Simulation summary

## dried amorphous SiO2 surface with strained, exposed Si and a free OH density of 1.4 nm⁻², O atom (in CO; bonded to C) of reacted CO (inserted into a surface Si-O bond), adsorbed at a surface density of 0.69 × 10¹⁴ per cm²
r2SCAN ΔSCF on r2SCAN+rVV10 geometries results
remark: its lab check passed, but had no case like this; one small patch, and a learned potential made the glass; the surface is metastable, as it has a lower form; other products may be lower
O 1s binding energy (referenced to the vacuum level of the adsorbate-free surface, calibrated to one measured line): 538.08 eV
ΔBE(O 1s) vs. the substrate peak: -0.09 eV
O 1s initial-state shift vs. the substrate line: -0.01 eV
O 1s XPS shift due to final-state effects, measured from the substrate's own peak: -0.08 eV